MnTaO$_4$ (P2/c, no. 13) by r2SCAN+U → V/N 11.0 Å³ per atom
KRhAs$_2$O$_7$ (P-1, no. 2) by r²SCAN → V/N 14.0 Å³ per atom